Simulation summary

GdNi4As2 (space group P42/mnm) was studied in HSE12s, where its electronic DOS in a window of about ±0.4 eV centered on the Fermi energy equals 0.165 states/eV per atom, its spin polarisation of the electronic states near the Fermi level equals 0.00 % and its highest spin moment of any atom equals 7.058 μ_B. Within r2SCAN, Ti₂GaC MAX phase(101̄0) (7.9 Å film) (remark: doubtful) is found to have an electronic DOS in a window of about ±0.2 eV centered on the Fermi energy of 0.603 states/eV per atom. Within rev-vdW-DF2, RuPt₂(001) (space group I4/mmm) (5.8 Å film) (remark: doubtful) is found to have an electronic DOS in a window of about ±0.2 eV centered on the Fermi energy of 1.445 states/eV per atom. As on the P site (AsP) in Ag₂CuPS₄ (space group I4̄) (1 in 4) was studied in PET-MAD-S 1.6 (machine-learned potential), where its energy of substitution equals 0.85 eV. Within r2SCAN+D3(BJ)-ATM+SOC, Ge substituting for Si (9-fold site) in ZrTaIr2Si2 (space group P21/m) (1 in 8) is found to have an electronic DOS in a window of about ±0.4 eV centered on the Fermi energy of 0.447 states/eV per atom. Within r2SCAN, RuRh2Ga3 (space group P-3m1) is found to have an a-axis length of 4.237 Å and a cell parameter along the c axis of 10.39 Å. Within BLYP, HfCuZn (space group P6̄2m) (remark: doubtful: it includes the strain energy of another functional's geometry) is found to have an E_f of -0.23 eV/atom. Within r2SCAN-L, ordered Ga₀.₅In₀.₅As(110) (space group Pmc2₁) (10.7 Å film) is found to have an ionisation energy of 4.98 eV.